| compound | system | theory | remark | Bader charge on Hf for defect charge state q = +3 [e] | Bader charge on Hf for defect charge state q = 0 [e] |
|---|---|---|---|---|---|
| zircon-type ZrSiO4 | hafnium on the silicon site | DFT (r2SCAN) | this charge state isn't settled | 2.63 | 2.55 |